{"compound": "B3 AlAs", "system": "copper interstitial (Cu(i)), charge state +1, free-carrier scattering neglected, defect concentration 1 × 10²⁰ cm⁻³", "method": "PBEsol (partly with r2SCAN force constants) + T-matrix and Boltzmann transport", "remark": "the same calculation in r2SCAN missed its lab check on dopants that give free carriers; the defect's scattering is probably a little low", "lattice thermal conductivity κL at 200 K [W m⁻¹ K⁻¹]": 38.3, "lattice thermal conductivity κL at 400 K [W m⁻¹ K⁻¹]": 22.1, "lattice thermal conductivity κL at 600 K [W m⁻¹ K⁻¹]": 15.8}